We ran DFT (r2SCAN) on low-cristobalite AlPO4 (C2221) and found that its average ħω_LO is 95 meV.
When Rb3NpO4(OH)2·3H2O (C2/c) is calculated with DFT (r2SCAN), the average ħω_LO is 36 meV.
We ran r2SCAN+rVV10 and r2SCAN on RhSiTe3 (R-3) and found that its average ħω_LO is 17 meV.
We ran r2SCAN+rVV10 and r2SCAN on ordered BaTe0.25Se0.5S0.25 (Imma) and found that its average ħω_LO is 22 meV.
When delafossite AgInO2 (R-3m) is calculated with DFT (r2SCAN), the average ħω_LO is 64 meV.
When CuAgBa2Te2F2 (P-4m2) is calculated with DFT (r2SCAN), the average ħω_LO is 21 meV.
When CuI (P-3m1) is calculated with r2SCAN+rVV10 and r2SCAN, the average ħω_LO is 13 meV.
When ZrSe2 (P63mc) is calculated with r2SCAN+rVV10 and r2SCAN, the average ħω_LO is 27 meV.